| formula | space group | system | functional | hole mass (harmonic mean over directions) [m_e] |
|---|---|---|---|---|
| Sc2O2S (scandium oxysulfide) | #139 | on the lattice of Sc2O2Se | LDA (VWN) | 0.644 |